rutile SnO2 (P4_2/mnm), Ga substituting for Sn next to a vacant O site, charge +2, spin 1/2, about Cs symmetry, nucleus: Sn with 6 O at 2.04 to 2.10 Å, 4.85 Å from the atom with the most spin, mean of 2 alike | HSE (remark: the isotropic part lacks core polarization) | principal ¹¹⁹Sn hyperfine coupling constant of smallest magnitude 10.9 MHz | intermediate-magnitude principal value of the ¹¹⁹Sn hyperfine tensor 12.9 MHz | largest-magnitude ¹¹⁹Sn A-tensor principal component 12.9 MHz